First-principles data

the reaction iPr-amd* → CH3CH(CH3)NC(CH2)NCH(CH3)CH3* + H* on Si-terminated CoSi2(111), iPr-amd: N,N'-diisopropylacetamidinate | harmonic transition-state theory on r2SCAN+rVV10//rev-vdW-DF2 (remark: the same calculation in rev-vdW-DF2 missed its lab check on barriers) | base-10 logarithm of the forward reaction rate constant in s⁻¹ at 200 °C: 7.1 | base-10 logarithm of the forward reaction rate constant in s⁻¹ at 300 °C: 8.1 | base-10 logarithm of the forward reaction rate constant in s⁻¹ at 400 °C: 8.8 | log10 of the reverse rate coefficient in s⁻¹ per surface site at 300 °C, for unit coverages of the reacting species: 8.5
the reaction Mo(acac)2* + O* → Mo(acac)* + CH3C(O)2CHC(CH3)O* on Mo(321), acac: acetylacetonate | harmonic transition-state theory on optB88-vdW//rev-vdW-DF2 (remark: the same calculation in rev-vdW-DF2 missed its lab check on barriers; a much lower path may exist; only an estimate, as no saddle converged) | log₁₀(k1/s⁻¹), forward step, per site with θ = 1 for each adsorbed reactant, T = 200 °C: -11.8 | log₁₀(k1/s⁻¹), forward step, per site with θ = 1 for each adsorbed reactant, T = 300 °C: -7.3 | log₁₀(k1/s⁻¹), forward step, per site with θ = 1 for each adsorbed reactant, T = 400 °C: -4.1 | log10 of the reverse rate coefficient in s⁻¹ per surface site at 300 °C, for unit coverages of the reacting species: -3.4
the reaction CH3C(CH)N* → CH3CN* + CH* on W(110) | harmonic transition-state theory on r2SCAN+rVV10//rev-vdW-DF2 (remark: the same calculation in rev-vdW-DF2 missed its lab check on barriers) | base-10 logarithm of the forward reaction rate constant in s⁻¹ at 200 °C: 8.1 | base-10 logarithm of the forward reaction rate constant in s⁻¹ at 300 °C: 9.0 | base-10 logarithm of the forward reaction rate constant in s⁻¹ at 400 °C: 9.6 | log10 of the reverse rate coefficient in s⁻¹ per surface site at 300 °C, for unit coverages of the reacting species: -3.0
BH2OC(CH3)(CHC(CH3)(O))* → acac* + BH2* on Co(0001), acac: acetylacetonate | harmonic transition-state theory on r2SCAN+rVV10//rev-vdW-DF2 (remark: the same calculation in rev-vdW-DF2 missed its lab check on barriers) | base-10 logarithm of the forward reaction rate constant in s⁻¹ at 200 °C: 4.1 | base-10 logarithm of the forward reaction rate constant in s⁻¹ at 300 °C: 5.7 | base-10 logarithm of the forward reaction rate constant in s⁻¹ at 400 °C: 6.9 | log10 of the reverse rate coefficient in s⁻¹ per surface site at 300 °C, for unit coverages of the reacting species: 8.0 | log10 of the reaction probability per incident gas molecule at 300 °C: 0.0
the reaction cyclo[C(CH2CH3)CH2CH2CH2CH]* → cyclo[C(CH2CH3)CH2CH2CHCH]* + H* on Si-terminated NiSi2(111) | harmonic transition-state theory on RPBE//rev-vdW-DF2 (remark: the reactant is unbound in this method, so this means little) | base-10 logarithm of the forward reaction rate constant in s⁻¹ at 200 °C: 6.0 | base-10 logarithm of the forward reaction rate constant in s⁻¹ at 300 °C: 7.4 | base-10 logarithm of the forward reaction rate constant in s⁻¹ at 400 °C: 8.4
transfer of one H atom from adsorbed Cp to the Ni(111) surface to leave adsorbed cyclo[CCHCHCHCH] | harmonic transition-state theory on rev-vdW-DF2 (remark: this method missed its lab check on barriers) | base-10 logarithm of the forward reaction rate constant in s⁻¹ at 200 °C: 2.2 | base-10 logarithm of the forward reaction rate constant in s⁻¹ at 300 °C: 4.1 | base-10 logarithm of the forward reaction rate constant in s⁻¹ at 400 °C: 5.6 | log10 of the reverse rate coefficient in s⁻¹ per surface site at 300 °C, for unit coverages of the reacting species: 9.2
SiH4(a) → SiH3(a) + H(a) on the Rh(111) surface with a preadsorbed chlorine density of 7.0 atoms/nm², 1.01 nm² cell | harmonic transition-state theory on optB88-vdW//rev-vdW-DF2 (remark: the same calculation in rev-vdW-DF2 missed its lab check on clean surfaces' barriers; an adsorbed state may be short-lived; it may split as it lands) | base-10 logarithm of the forward reaction rate constant in s⁻¹ at 200 °C: 12.7 | base-10 logarithm of the forward reaction rate constant in s⁻¹ at 300 °C: 12.7 | base-10 logarithm of the forward reaction rate constant in s⁻¹ at 400 °C: 12.7
reaction Ti(N(CH3)2)2Cl2* → Ti(N(CH3)2)Cl2* + N(CH3)2* on Si-terminated C54-TiSi2(111) precovered with 17.6 Si per nm², 1.36 nm² cell | harmonic transition-state theory on optB88-vdW//rev-vdW-DF2 (remark: the same calculation in rev-vdW-DF2 missed its lab check on clean surfaces' barriers; the surface itself rearranges; the layer rearranges into a lower form than its reference; the layer has a lower arrangement that the search missed; the saddle has no imaginary mode on a rigid slab; counts from the reactant's rearranged layer; the search may have missed a lower arrangement of the layer; DFT didn't follow the whole path) | base-10 logarithm of the forward reaction rate constant in s⁻¹ at 200 °C: 10.7 | base-10 logarithm of the forward reaction rate constant in s⁻¹ at 300 °C: 10.9 | base-10 logarithm of the forward reaction rate constant in s⁻¹ at 400 °C: 11.0 | log10 of the reverse rate coefficient in s⁻¹ per surface site at 300 °C, for unit coverages of the reacting species: -1.7
surface reaction CH2CCHCH* + O* ⟶ CHCHCCH* + OH* on the Ru(10-15) slab | harmonic transition-state theory on optB88-vdW//rev-vdW-DF2 (remark: the same calculation in rev-vdW-DF2 missed its lab check on barriers) | log₁₀(k1/s⁻¹), forward step, per site with θ = 1 for each adsorbed reactant, T = 200 °C: -0.3 | log₁₀(k1/s⁻¹), forward step, per site with θ = 1 for each adsorbed reactant, T = 300 °C: 2.0 | log₁₀(k1/s⁻¹), forward step, per site with θ = 1 for each adsorbed reactant, T = 400 °C: 3.7 | log10 of the reverse rate coefficient in s⁻¹ per surface site at 300 °C, for unit coverages of the reacting species: 2.9
reaction SiN(CH3)2(a) → N(CH3)2(a) + Si(a) on TaSi2(10-12) (Si termination) | harmonic transition-state theory on optB88-vdW//rev-vdW-DF2 (remark: the same calculation in rev-vdW-DF2 missed its lab check on barriers) | base-10 logarithm of the forward reaction rate constant in s⁻¹ at 200 °C: 4.6 | base-10 logarithm of the forward reaction rate constant in s⁻¹ at 300 °C: 6.0 | base-10 logarithm of the forward reaction rate constant in s⁻¹ at 400 °C: 6.9 | log10 of the reverse rate coefficient in s⁻¹ per surface site at 300 °C, for unit coverages of the reacting species: 5.3
elementary step SiFI3* + * → SiFI2* + I* on tetragonal WSi2(112) with Si termination | harmonic transition-state theory on rev-vdW-DF2 (remark: this method missed its lab check on barriers; the saddle is mainly another motion than the bond's breaking) | base-10 logarithm of the forward reaction rate constant in s⁻¹ at 200 °C: 9.8 | base-10 logarithm of the forward reaction rate constant in s⁻¹ at 300 °C: 10.3 | base-10 logarithm of the forward reaction rate constant in s⁻¹ at 400 °C: 10.6 | log10 of the reaction probability per incident gas molecule at 300 °C: -0.8
splitting of chemisorbed MoOBr2 into adsorbed MoBr2 and an oxygen adatom on Si-terminated Mo3Si(110) | harmonic transition-state theory on r2SCAN+rVV10//rev-vdW-DF2 (remark: the same calculation in rev-vdW-DF2 missed its lab check on barriers) | base-10 logarithm of the forward reaction rate constant in s⁻¹ at 200 °C: 6.5 | base-10 logarithm of the forward reaction rate constant in s⁻¹ at 300 °C: 7.5 | base-10 logarithm of the forward reaction rate constant in s⁻¹ at 400 °C: 8.2 | log10 of the reverse rate coefficient in s⁻¹ per surface site at 300 °C, for unit coverages of the reacting species: 9.1
the reaction AlH(N(CH3)2)2* → Al(N(CH3)2)2* + H* on Al/Co-terminated CoAl(110) | harmonic transition-state theory on RPBE//rev-vdW-DF2 | base-10 logarithm of the forward reaction rate constant in s⁻¹ at 200 °C: 13.0 | base-10 logarithm of the forward reaction rate constant in s⁻¹ at 300 °C: 13.1 | base-10 logarithm of the forward reaction rate constant in s⁻¹ at 400 °C: 13.1 | log10 of the reverse rate coefficient in s⁻¹ per surface site at 300 °C, for unit coverages of the reacting species: 12.2 | log10 of the reaction probability per incident gas molecule at 300 °C: 0.0
reaction cyclo[CCHCHCHCH]* → cyclo[CCCHCHCH]* + H* on Al/Sc-terminated Al3Sc(111) precovered with 13.8 Al per nm², 1.16 nm² cell | harmonic transition-state theory on optB88-vdW//rev-vdW-DF2 (remark: the same calculation in rev-vdW-DF2 missed its lab check on clean surfaces' barriers) | base-10 logarithm of the forward reaction rate constant in s⁻¹ at 200 °C: 4.3 | base-10 logarithm of the forward reaction rate constant in s⁻¹ at 300 °C: 5.9 | base-10 logarithm of the forward reaction rate constant in s⁻¹ at 400 °C: 7.0
reaction Ti(C6H6)* → Ti* + C6H6* on Si-terminated TiSi(210) (axes b < c < a) | harmonic transition-state theory on rev-vdW-DF2 (remark: this method missed its lab check on barriers; no saddle was found on the path) | base-10 logarithm of the forward reaction rate constant in s⁻¹ at 200 °C: -4.4 | base-10 logarithm of the forward reaction rate constant in s⁻¹ at 300 °C: -1.0 | base-10 logarithm of the forward reaction rate constant in s⁻¹ at 400 °C: 1.5 | log10 of the reverse rate coefficient in s⁻¹ per surface site at 300 °C, for unit coverages of the reacting species: 13.0
reaction Mo((CH3)3CN)2(N(CH3)2)2(NH2)* → Mo((CH3)3CN)2(N(CH3)2)(NH2)* + N(CH3)2* on Mo/N-terminated β-Mo2N(001) | harmonic transition-state theory on r2SCAN+rVV10//rev-vdW-DF2 (remark: the same calculation in rev-vdW-DF2 missed its lab check on barriers) | base-10 logarithm of the forward reaction rate constant in s⁻¹ at 200 °C: 11.1 | base-10 logarithm of the forward reaction rate constant in s⁻¹ at 300 °C: 11.4 | base-10 logarithm of the forward reaction rate constant in s⁻¹ at 400 °C: 11.7 | log10 of the reverse rate coefficient in s⁻¹ per surface site at 300 °C, for unit coverages of the reacting species: -5.9
surface step TaHBr4* + H* ⟶ TaBr4* + H2* on Al3Ta(110) terminated by Al | harmonic transition-state theory on RPBE//rev-vdW-DF2 | log₁₀(k1/s⁻¹), forward step, per site with θ = 1 for each adsorbed reactant, T = 200 °C: 1.1 | log₁₀(k1/s⁻¹), forward step, per site with θ = 1 for each adsorbed reactant, T = 300 °C: 3.3 | log₁₀(k1/s⁻¹), forward step, per site with θ = 1 for each adsorbed reactant, T = 400 °C: 4.8 | log10 of the reverse rate coefficient in s⁻¹ per surface site at 300 °C, for unit coverages of the reacting species: -1.7
reaction Ti(CH3CH(CH2)CH3)Cl3* + H* → TiCl3* + CH3CH(CH3)CH3* on Al-terminated γ-TiAl(110) | harmonic transition-state theory on rev-vdW-DF2 (remark: this method missed its lab check on barriers; a much lower path may exist) | log₁₀(k1/s⁻¹), forward step, per site with θ = 1 for each adsorbed reactant, T = 200 °C: -0.1 | log₁₀(k1/s⁻¹), forward step, per site with θ = 1 for each adsorbed reactant, T = 300 °C: 2.3 | log₁₀(k1/s⁻¹), forward step, per site with θ = 1 for each adsorbed reactant, T = 400 °C: 4.1 | log10 of the reverse rate coefficient in s⁻¹ per surface site at 300 °C, for unit coverages of the reacting species: 1.7
surface dissociation step CH2N* + * → CH2* + N* on Co/Si-terminated CoSi(100) | harmonic transition-state theory on r2SCAN+rVV10//rev-vdW-DF2 (remark: the same calculation in rev-vdW-DF2 missed its lab check on barriers; the slab's lower magnetic state isn't used) | base-10 logarithm of the forward reaction rate constant in s⁻¹ at 200 °C: -0.7 | base-10 logarithm of the forward reaction rate constant in s⁻¹ at 300 °C: 1.8 | base-10 logarithm of the forward reaction rate constant in s⁻¹ at 400 °C: 3.5
the reaction HF* → F* + H* on Al/Ir-terminated IrAl(110) | harmonic transition-state theory on optB88-vdW//rev-vdW-DF2 (remark: the same calculation in rev-vdW-DF2 missed its lab check on barriers) | base-10 logarithm of the forward reaction rate constant in s⁻¹ at 200 °C: 12.7 | base-10 logarithm of the forward reaction rate constant in s⁻¹ at 300 °C: 12.6 | base-10 logarithm of the forward reaction rate constant in s⁻¹ at 400 °C: 12.5 | log10 of the reverse rate coefficient in s⁻¹ per surface site at 300 °C, for unit coverages of the reacting species: 2.5 | log10 of the reaction probability per incident gas molecule at 300 °C: -0.1
reaction Rh(acac)3* → Rh(acac)2* + acac* on Si-terminated MnP-type RhSi(011) (axes b < a < c) precovered with 2.5 N(CH3)2 per nm², 1.58 nm² cell, acac: acetylacetonate | harmonic transition-state theory on r2SCAN+rVV10//rev-vdW-DF2 (remark: the same calculation in rev-vdW-DF2 missed its lab check on clean surfaces' barriers; a lower path may have been missed; may be too fast, as any rise to the separated fragments isn't counted) | base-10 logarithm of the forward reaction rate constant in s⁻¹ at 200 °C: 1.6 | base-10 logarithm of the forward reaction rate constant in s⁻¹ at 300 °C: 3.1 | base-10 logarithm of the forward reaction rate constant in s⁻¹ at 400 °C: 4.2
reaction Al(dmap)(CH3)* → Al(CH3)* + dmap* on Al-terminated θ-CuAl2(001), dmap: 1-dimethylamino-2-propoxide | harmonic transition-state theory on r2SCAN+rVV10//rev-vdW-DF2 (remark: the same calculation in rev-vdW-DF2 missed its lab check on barriers; the surface itself rearranges) | base-10 logarithm of the forward reaction rate constant in s⁻¹ at 200 °C: 4.2 | base-10 logarithm of the forward reaction rate constant in s⁻¹ at 300 °C: 5.7 | base-10 logarithm of the forward reaction rate constant in s⁻¹ at 400 °C: 6.7 | log10 of the reverse rate coefficient in s⁻¹ per surface site at 300 °C, for unit coverages of the reacting species: 4.9
H-H bond scission in adsorbed H2 to give 2 H* on Ir(111) precovered by 23.3 B nm⁻², 1.03 nm² cell | harmonic transition-state theory on RPBE//rev-vdW-DF2 (remark: the search may have missed a lower arrangement of the layer) | base-10 logarithm of the forward reaction rate constant in s⁻¹ at 200 °C: 6.8 | base-10 logarithm of the forward reaction rate constant in s⁻¹ at 300 °C: 7.4 | base-10 logarithm of the forward reaction rate constant in s⁻¹ at 400 °C: 7.8 | log10 of the reverse rate coefficient in s⁻¹ per surface site at 300 °C, for unit coverages of the reacting species: 0.1 | log10 of the reaction probability per incident gas molecule at 300 °C: -5.0
reaction Ti(CH3CH(CH3)O)3(NH2)* → Ti(CH3CH(CH3)O)2(NH2)* + CH3CH(CH3)O* on N/Ti-terminated TiN(100) | harmonic transition-state theory on optB88-vdW//rev-vdW-DF2 (remark: the same calculation in rev-vdW-DF2 missed its lab check on barriers) | base-10 logarithm of the forward reaction rate constant in s⁻¹ at 200 °C: -4.4 | base-10 logarithm of the forward reaction rate constant in s⁻¹ at 300 °C: -1.3 | base-10 logarithm of the forward reaction rate constant in s⁻¹ at 400 °C: 0.9 | log10 of the reverse rate coefficient in s⁻¹ per surface site at 300 °C, for unit coverages of the reacting species: 9.2